Calculated properties

rev-vdW-DF2 run on tetragonal Nb₇Pt intermetallic (No. 123) finished: volume = 17.7 Å³/atom